{"compound": "Cs2TiBr4Cl2", "space_group": "I4/mmm, no. 139", "method": "HSE", "theoretical band gap [eV]": 2.59}
{"compound": "Sc3Sb2Se", "space_group": "P-3m1, no. 164", "method": "HSE", "theoretical band gap [eV]": 0.00}
{"compound": "AlBN2", "space_group": "Pc, no. 7", "system": "+1.5% uniaxial deformation along [001], cell otherwise fixed", "method": "GW (G0W0@HSE06)", "theoretical band gap [eV]": 4.35}
{"compound": "TiSeTe", "space_group": "F-43m, no. 216", "system": "using the HfSeTe cell parameters", "method": "GGA-PBEsol", "theoretical band gap [eV]": 0.00}
{"compound": "Sn4Ge3Pb3", "space_group": "R3m, no. 160", "method": "r²SCAN", "theoretical band gap [eV]": 0.00}
{"compound": "infinite-layer LaNiO2", "system": "biaxial ε_∥ = -1.6%, (001) plane", "method": "HSE", "theoretical band gap [eV]": 0.00}
{"compound": "ordered Ba0.5Sr0.5W0.5Mo0.5O4", "space_group": "I-4, no. 82", "method": "HSE", "theoretical band gap [eV]": 5.77}
{"compound": "magnesium telluride", "space_group": "R3m, no. 160", "system": "+1% biaxial strain in (0001), no Poisson relaxation", "method": "mBEEF", "theoretical band gap [eV]": 3.30, "measured": "unstrained MgTe (zincblende, F-43m): band gap 3.4 eV (direct, low temperature)"}
{"compound": "LaY2Si6", "space_group": "R-3m", "method": "r²SCAN-L", "theoretical band gap [eV]": 0.00}
{"compound": "Pd4AuIn", "space_group": "C2/m", "system": "at 6 GPa", "method": "r²SCAN+SOC", "theoretical band gap [eV]": 0.00}
{"compound": "LaInGaAl2", "space_group": "Cmcm, no. 63", "method": "HSE12s", "theoretical band gap [eV]": 0.00}
{"compound": "InAl2BN4", "space_group": "P-42m, no. 111", "system": "biaxial ε_∥ = +3%, (001) plane", "method": "PBEsol+D3(BJ)", "theoretical band gap [eV]": 1.82}